Computed values

We ran HSE on Rh$_4$Co (space group C2/m, #12) and found that its electronic density of states near the Fermi level (within about 0.4 eV) is 0.763 states/eV per atom, its spin polarisation in the vicinity of the Fermi level is 1.71 % and its largest atomic spin magnetic moment is 2.401 μ_B.